DFT results

| crystal | space group | system | functional | remark | lowest optical phonon at the zone centre (negative if imaginary) [cm⁻¹] |
|---|---|---|---|---|---|
| beta-tin Si | - | (001) biaxial strain, ε = +2% | LAK | - | 109.5 |
| Cr2WVN4 | P3m1, #156 | - | MACE-MPA-0 (machine-learned potential) | - | 53.16 |
| ZrTiTa2Si4 | Pmm2, #25 | - | PET-OMat-S (machine-learned potential) | - | -54.78 |
| InGaO3 | R-3 | +1% biaxial strain in the (0001) plane | SevenNet-l3i5+D3(BJ) (machine-learned potential) | - | 129.1 |
| CuPtInPb | F-43m, #216 | - | PET-OMat-S (machine-learned potential) | - | 47.84 |
| AsGa3N4 | P3m1, #156 | - | PBEsol | - | -26.85 |
| PtCoAl4 | I422, #97 | - | RPBE | - | 126.9 |
| Bi5Sb3 | R3m | - | r2SCAN+D4 | - | 31.24 |
| tetragonal Pt2Si | - | +3.6% biaxial strain in (110), no Poisson relaxation | MACE-MPA-0 (machine-learned potential) | doubtful | 116.8 |
| ZrHf3Si4 | Pm, #6 | - | PET-MAD-S 1.6 (machine-learned potential) | - | 108.8 |
| SnSSe | - | sheet | PET-OMAD-S (machine-learned potential) | - | 134.3 |
| WCrAl10 | P312, #149 | - | SevenNet-l3i5 (machine-learned potential) | - | 90.13 |
| Ba2AgSb | Fm-3m | - | r2SCAN | - | 58.20 |
| cubic TaC | - | under uniaxial strain of -1.5% in the [001] direction | PET-MAD-S 1.6 (machine-learned potential) | - | 507.4 |
| Pb3C2Ge | I-4m2, #119 | - | LDA | - | 42.97 |
| In3NPAs | P3m1 | - | PBEsol | - | 36.97 |